Calculated properties

According to r2SCAN + T-matrix and Boltzmann transport, In on C's site in 4H-SiC (P63mc) (4H polytype, hexagonal (h) C site, charge +2, 3 unpaired electrons, no free-carrier scattering, 1e20 defects/cm³, averaged over directions) (remark: this method missed its lab check on dopants that give free carriers; the defect's scattering is probably a little low; leaves out scattering by the defect's spin or reorientation) has a phonon thermal conductivity degradation (T = 300 K) of 67 % and an additional thermal resistivity at 300 K of 4.6 m K/kW.

According to r2SCAN+rVV10, one Ar atom in amorphous silicon oxycarbide with 9% C and no H (modelled as Si42C10O64) (at one cell's lowest site, centred 3.4 Å from the nearest atom of the undisturbed glass, closest contact Ar to O 3.41 Å, at rest) (remark: the glass is a bond-switching model) has a Bader charge on Ar of 0.00 e, a largest shift in position of a host atom of 0.01 Å and a glass-network distortion energy ΔE_dist of 0.00 eV.

At the HSE06 on r2SCAN+rVV10 geometries level, Ca:HfO₂ in the antipolar Pbca phase, 3.12 cation% Ca, with compensating V_O on 1.56% of O sites (Hf₃₁CaO₆₃ SQS supercell, one configuration, matched to the polar phase's (111) plane at +2% biaxial strain, own lowest-energy orientation) (remark: not checked against measurements) shows a computed energy band gap (counting any defect levels) of 5.8 eV.

According to ωB97M-V//ωB97X-D3(BJ), the gas-phase dissociation SiMeEt⁻ → SiEt⁻ + CH3 (remark: not checked against measurements) has an energy of dissociation at 0 K of 2.85 eV.

At the PBE0-D3(BJ)//ωB97X-D3(BJ) level, the gas-phase dissociative ionization e⁻ + CuCp(C2H4) → Cu(C2H4) + Cp⁺ + 2 e⁻ (remark: not checked against measurements) shows a thermochemical threshold at 0 K of 11.97 eV.

At the rev-vdW-DF2 level, AlBr₂Cl adsorbed on an aluminum-terminated γ-TiAl(110) slab shows a closest Al(ads)–Ti(surf) contact of 2.68 Å, a nearest-neighbour distance from adsorbate Al to surface Al of 2.77 Å, a closest Br(ads)–Al(surf) contact of 2.69 Å, a closest Cl(ads)–Al(surf) contact of 2.37 Å, a d(Al–Br) in the adsorbate of 2.45 Å and a d(Al–Cl) in the adsorbate of 2.37 Å.

According to PBEsol, cation-codoped polar orthorhombic HfO₂ containing Gd (6.25% of cation sites) and Nb (6.25% of cation sites) (0 GPa, one Hf₂₈Gd₂Nb₂O₆₄ quasirandom supercell, spatially uniform +P to −P switching, cross-plane oxygen motion through Pbcm) (remark: not checked against measurements) has a ferroelectric switching barrier of 154.5 meV per formula unit, an energy of the polarization-reversed state with respect to the starting state, for a fixed dopant arrangement of 1.3 meV per formula unit and a half of the polarisation reversal 2P_s along the c-axis of 67.4 μC/cm².

At the r2SCAN+rVV10 level, a reorganized amorphous Al₂O₃ surface with OH termination after HCl adsorption to a coverage of 1.8 nm⁻² (surface area of 1.11 nm² per cell) (remark: a rebuilt layer, which a real surface needn't reach; from a provisional projection; one patch of a glass that a learned potential made) shows an average O-Al back-bond ICOHP before surface modification (bonds that stay intact, surface O that receives 1 added H) of -4.99 eV and a ⟨ICOHP⟩ of intact O–Al backbonds, after modification, surface O with 1 added H of -5.17 eV.

According to r2SCAN-D4/SMD//B3LYP-D4, the aqueous cleavage of the Zr-N bond of Zr(OH)3-NH2 (a cluster model of the oxidised surface of a nitride of Zr) by HCl (3 further explicit waters, etchant at 1 mol/L, its parts already together, a path on which the metal first binds the new group) (remark: this method missed its lab check; the metal has fewer neighbors than in many solids, so may react far more easily than its film; the metal may hold too few waters; ωB97M-V's barriers on metals are below measured ones) has a Gibbs energy of activation at 25 °C taken as the largest increase from the reactants or any preceding minimum of 53.7 kJ/mol and a log10 of the pseudo-first-order Eyring rate constant per bond in s⁻¹ at 25 °C and 1 mol/L preassociated etchant of 3.4.

According to RPBE, diffusion of the Ni self-interstitial along the Σ5 (210)[001] symmetric tilt grain boundary in fluorite NiSi2 (remark: not checked against measurements) has an E_segr vs the same defect in bulk NiSi₂ (<0 = bound) of -2.29 eV.

According to r2SCAN+rVV10, the reaction HexSH → SH* + C6H13* (HexSH = hexanethiol) on bare TiN(100) surface (A = 1.16 nm² per cell) (remark: crowded by its periodic images) has an atoms-in-molecules (AIM) charge of the reacting Ti atom at the transition state of 1.90 e, an atoms-in-molecules (AIM) charge of the reacting C atom at the transition state of -0.04 e and an atoms-in-molecules (AIM) charge of the reacting S atom at the transition state of -0.43 e.

According to r2SCAN+rVV10, MeNCH2 adsorbed on α-cristobalite SiO2(101) with 4.9 single silanols per nm² (associative (non-dissociative) adsorption at 0.61 nm⁻²) (remark: this method missed its lab check) has an adsorption energy E_ads (negative = exothermic) of -0.77 eV.

At the r2SCAN+rVV10 with HSE06 band edges level, a Sn dopant on a Mo site in 3R-molybdenum disulphide (remark: a further charge may be stable) shows a most positive stable charge of 0.00 e and a lowest stable charge state of -2 e.

At the harmonic transition-state theory on optB88-vdW//rev-vdW-DF2 level, the reaction Cu(iPr-amd)* + H* → Cu* + HiPr-amd* on Cu(111) (HiPr-amd: N,N'-diisopropylacetamidine, iPr-amd: N,N'-diisopropylacetamidinate) (remark: the same calculation in rev-vdW-DF2 missed its lab check on barriers; the saddle is only one stage's, and another may be higher; DFT didn't follow the whole path) shows a log10 of the forward reaction rate per site in s⁻¹ at unit coverages and 200 °C of 4.9, a log10 of the forward reaction rate per site in s⁻¹ at unit coverages and 300 °C of 6.3, a log10 of the forward reaction rate per site in s⁻¹ at unit coverages and 400 °C of 7.3 and a log₁₀(k_−1/s⁻¹), reverse step, per site with θ = 1 for each reacting adsorbate, T = 300 °C of 6.5.

At the PBEsol (partly with r2SCAN force constants) + T-matrix and Boltzmann transport level, Pb on Si's site in diamond cubic Si (Fd-3m) (neutral, 1e20 defects/cm³) (remark: the same calculation in r2SCAN missed its lab check) shows a defect contribution to the mean phonon scattering rate at 1 THz of 2.8 ns⁻¹, a defect contribution to the mean phonon scattering rate at 1.5 THz of 100 ns⁻¹, a defect contribution to the mean phonon scattering rate at 2 THz of 290 ns⁻¹, a defect contribution to the mean phonon scattering rate at 3 THz of 39 ns⁻¹, a defect contribution to the mean phonon scattering rate at 4 THz of 60 ns⁻¹ and a defect contribution to the mean phonon scattering rate at 6 THz of 76 ns⁻¹.

At the RPBE level, the (551̄)/(117)[11̄0] asymmetric tilt CSL boundary (Σ = 3) in B1-phase TaC (remark: not checked against measurements; a lower structure may exist) shows a separation work of 3.25 J/m2.

At the PBEsol level, interstitial Co in anatase TiO2 (I41/amd) (in the lowest form on its migration path) (remark: a rival form or path lies close; not checked against measurements) shows a relaxation volume in charge state +3 with the Fermi level at the valence band maximum of 10.2 Å^3 and a relaxation volume at charge +3, Fermi level at the bottom of the conduction band of 6.6 Å^3.

According to transition-state theory on HSE06-D3(BJ)//r2SCAN+rVV10, the reaction MoF5* + H2 → MoHF4* + HF on MoF₆-reacted AlN(0001) (N-H* → N-MoF₅*, HF byproduct) with an initial termination of NH₂ on 3/4 and NH₃ on 1/4 of the top Al sites (lateral cell area 1.00 nm², under 10 Pa of gas) (remark: not checked against measurements; a lower path may exist; the adsorbed by-product has given its proton to another atom; the polar slab has an unscreened field; the precursor's own reaction is doubtful; the reference surface relaxed to a lower form) has a log10 of the reverse rate constant in s⁻¹ at 250 °C of 6.2.

According to ωB97X-D3(BJ), gaseous Mo(NtBu)(NH2)2⁻ (doublet, anion of: diamido(tert-butylimido)molybdenum) has a Hirshfeld atomic charge of Mo of 0.22 e, a net Hirshfeld charge on the t-butylimido ligand of -0.53 e, a Hirshfeld partial charge of each amido group of -0.35 e, a net Hirshfeld spin population at the Mo site of 0.97, a spin population on the N-t-Bu fragment from Hirshfeld analysis of -0.05 and a Hirshfeld spin population per amido ligand of 0.04.

According to HSE06, an interstitial Cu atom in baddeleyite-type hafnia (charge 0, spin 1/2, about C1 symmetry, nucleus: Hf with 7 O at 2.05 to 2.24 Å, 4.83 Å from the atom with the most spin) (remark: hardly checked against measurements for such a metal; this charge is never the stable one; the orbital term is left out, and may be large; the isotropic part lacks core polarization) has a smallest-magnitude principal value of the ¹⁷⁷Hf hyperfine tensor of 21.9 MHz, a ¹⁷⁷Hf HFC principal value Aii (second largest in magnitude) of 23.5 MHz and a largest-magnitude principal value of the ¹⁷⁷Hf hyperfine tensor of 24.4 MHz.

At the r2SCAN+rVV10 level, a surface Mo atom (bonded to 10 Mo, and to C and Al of the adsorbate; 0.1 Å above the adsorbate-free surface's top heavy atom) beside the adsorbed product of the step AlMe* → Al* + Me* (earlier: AlMe3 monomer dissociates at its bond to Me, then the fragment gives Me to the face) on bare Mo(110) surface (adsorbate coverage of 0.89 per nm²) (remark: the product may have lower forms) shows a min. Mo-Mo bond distance of 2.70 Å, a maximum bond distance r_max(Mo–Mo) of 3.20 Å, a Mo–C bond length to the adsorbate of 2.32 Å and a Mo–Al bond length to the adsorbate of 2.92 Å.

At the r2SCAN+rVV10//rev-vdW-DF2 level, Ta(CH₃)I₄(a) + H(a) → TaI₄(a) + CH₄(a) on Al₃Ta(110) (Al-terminated) (remark: this method puts whole depositions too far uphill) shows a reaction energy relative to isolated adsorbed species, without coadsorbate interactions of -1.40 eV.

At the HSE06 level, interstitial H near the interface of SiO₂ with the polar 4H-SiC faces, (0001) and (000-1) (1.0 Å into the 4H-SiC from interface 1, the Si face, (0001), of 4H-SiC against SiO2, bonded to 1 C + 1 Si at charge +1, bonded to 3 Si at charge -1) (remark: one site in one model) shows an integrated spin density in charge state 0 of 1 Bohr magnetons, a closest-neighbor bond length of the H atom, to C, charge state 0 of 1.088 Å, an IAO-based partial atomic charge on H at total charge 0 of 0.14 e and a highest Hirshfeld atomic spin density, on Si, q = 0 of 0.32 Bohr magnetons.

At the transition-state theory on ωB97M-V//PBE0-D3(BJ) level, the gas-phase reaction Rh(C5Me5)(chd) + H2 → RhH(chd) + C5Me5H (chd: 1,3-cyclohexadiene) (remark: not checked against measurements; the saddle lies below the separated products; unsure, as CCSD(T) disagrees; oxidative addition wasn't searched) shows a log10 of the pseudo-first-order rate coefficient (s⁻¹) at 200 °C under 100 Pa of the co-reactant of -17.1, a log10 of the pseudo-first-order rate coefficient (s⁻¹) at 300 °C under 100 Pa of the co-reactant of -13.5 and a log10 of the pseudo-first-order rate coefficient (s⁻¹) at 400 °C under 100 Pa of the co-reactant of -10.9.